{"compound": "V5B2Ge", "space_group": "Fmmm", "system": "Ga_Ge, 1 out of 4", "method": "SevenNet-l3i5 (machine-learned potential)", "substitution energy [eV]": 0.70}
{"compound": "Ca2IrSn8", "space_group": "P4/mmm", "system": "Y_Ca, 1 out of 8", "method": "MACE-MPA-0 (machine-learned potential)", "substitution energy [eV]": -0.16}